Calculated properties

spinel cobalt rhodium oxide; PBEsol+DMFT at 600 K; relative spectral weight of the magnetic ions at the poorer edge of that gap 3 %
scheelite holmium chromate(V), double counting: following, kelvin: 600; PBEsol+DMFT at 600 K (remark: 4f levels left out); relative spectral weight of the magnetic ions at the poorer edge of that gap 0.00 %
MoTiCrO6 in Cmmm; PBEsol+DMFT at 600 K; relative spectral weight of the magnetic ions at the poorer edge of that gap 0.00 %
CoI2O9 in P-3c1, double counting: following, kelvin: 600; PBEsol+DMFT at 600 K; relative spectral weight of the magnetic ions at the poorer edge of that gap 62 %
SrNiSe2O8 in R-3; PBEsol+DMFT at 600 K; relative spectral weight of the magnetic ions at the poorer edge of that gap 1 %
Cs2BeMoO4 in F-43m, double counting: following, bands: pbesol, kelvin: 600; PBEsol+DMFT at 600 K; relative spectral weight of the magnetic ions at the poorer edge of that gap 68 %
trichromium tetroxide (Cr3O4) in I4_1/amd, double counting: following, kelvin: 600; PBEsol+DMFT at 600 K; relative spectral weight of the magnetic ions at the poorer edge of that gap 33 %
NiAl3O8H4 in Pmn2_1, double counting: following, kelvin: 600; PBEsol+DMFT at 600 K; relative spectral weight of the magnetic ions at the poorer edge of that gap 46 %
BaLaCoRuO6 in P21, double counting: following, kelvin: 600; PBEsol+DMFT at 600 K; relative spectral weight of the magnetic ions at the poorer edge of that gap 41 %